Simulation summary

## breaking of the Si-N bond of Si(OSiH3)(NH2)2-NHSiH3 by a pair of HF in water (silicon oxynitride cluster model), 1 M pre-complexed etchant, +3 explicit H2O, associative route
ωB97M-V/C-PCM//B3LYP-D4 results
remark: this method missed its lab check; probably overstates the barrier, as another protonated group would leave first; another path, with a much lower barrier, may be taken instead; ωB97M-V's Si-N barriers are far below those from measured etch rates
largest free energy barrier at 25 °C measured from the reactants or any preceding minimum: 26.7 kJ/mol
per-bond log10 TST rate (rate in s⁻¹) for 1 M preassociated etchant at T = 25 °C: 8.1

## aqueous oxidation of the Si-Si bond of SiH(OSiH3)2-SiH3 (a cluster model of silicon's native oxide) by H2SO5, extra explicit H2O: 3, etchant: 1 M and preassociated, oxidation: single-step
LC-ωPBE-D3(BJ)/SMD//B3LYP-D4 results
remark: this method missed its lab check
largest free energy barrier at 25 °C measured from the reactants or any preceding minimum: 96.2 kJ/mol
per-bond log10 TST rate (rate in s⁻¹) for 1 M preassociated etchant at T = 25 °C: -4.1

## oxidation of the Si–Ge bond in the SiGe cluster model SiH2(GeH3)-GeH3 by HO2⁻ in water, no additional explicit water molecules, 1 M etchant, stepwise oxidation
PBE0-D3(BJ)/SMD//B3LYP-D4 results
remark: this method missed its lab check; another path, with a much lower barrier, may be taken instead; with so few waters the barrier may be far off; ωB97M-V's barriers for Ge and SiGe are far above those from measured etch rates
largest free energy barrier at 25 °C measured from the reactants or any preceding minimum: 30.7 kJ/mol
log10 of the Eyring rate constant per bond (s⁻¹) at 25 °C and 1 M etchant: 7.4

## breaking of the Si-Ge bond in a cluster model of SiGe, SiF3-Ge(SiH3)3, on reaction with HF in the aqueous phase, 3 extra explicit H2O, [etchant] = 1 M, associative pathway
PBE0-D3(BJ)/SMD//B3LYP-D4 results
remark: this method missed its lab check; B3LYP-D4 and ωB97M-V disagree, so the saddle may be misplaced; ωB97M-V's barriers for Ge and SiGe are far above those from measured etch rates
largest free energy barrier at 25 °C measured from the reactants or any preceding minimum: 65.7 kJ/mol
log10 of the Eyring rate constant per bond (s⁻¹) at 25 °C and 1 M etchant: 1.3

## In–As bond cleavage in In(OH)2(H2O)-AsH2 (a cluster model of InAs) by OH⁻ in aqueous solution, 1 further explicit water, etchant at 1 mol/L, an alternative to the lowest path found, hydrolysis
ωB97M-V/C-PCM//B3LYP-D4 results
remark: this method missed its lab check; the metal has fewer neighbors than in many solids, so may react far more easily than its film; the metal may hold too few waters; with so few waters the barrier may be far off; ωB97M-V's barriers on metals are below measured ones
largest free energy barrier at 25 °C measured from the reactants or any preceding minimum: 112.1 kJ/mol

## the aqueous cleavage of the Si-Ge bond of Si(GeH3)(SiH3)(OH)-GeH3 (a cluster model of SiGe) by OH⁻, 3 further explicit waters, etchant at 1 mol/L, associative path
LC-ωPBE-D3(BJ)/SMD//B3LYP-D4 results
remark: this method missed its lab check; ωB97M-V's barriers for Ge and SiGe are far above those from measured etch rates
largest free energy barrier at 25 °C measured from the reactants or any preceding minimum: 63.3 kJ/mol
log10 of the Eyring rate constant per bond (s⁻¹) at 25 °C and 1 M etchant: 1.7

## aqueous reaction Ti(OSiH3)2(OH)-OSiH3 + F⁻ (Ti–O cleavage, Ti silicate cluster model), 3 additional explicit H₂O, etchant at 1 mol L⁻¹, path starting with binding of the new group at the metal center
LC-ωPBE-D3(BJ)/SMD//B3LYP-D4 results
remark: this method missed its lab check; the metal has fewer neighbors than in many solids, so may react far more easily than its film; the metal may hold too few waters; ωB97M-V's barriers on metals are below measured ones; forms with a further bridge, which can be much lower, were left out
largest free energy barrier at 25 °C measured from the reactants or any preceding minimum: 32.3 kJ/mol
log10 of the Eyring rate constant per bond (s⁻¹) at 25 °C and 1 M etchant: 7.1

## the aqueous cleavage of the Si-O bond of Si(OH)-O at a corner of the cube Si8O12, whose other corners bear H (a cluster model of SiO2) by water (helped by H3PO4), 3 further explicit waters, etchant at 1 mol/L, a second alternative to the lowest path found, associative path
LC-ωPBE-D3(BJ)/SMD//B3LYP-D4 results
remark: this method missed its lab check
largest free energy barrier at 25 °C measured from the reactants or any preceding minimum: 100.0 kJ/mol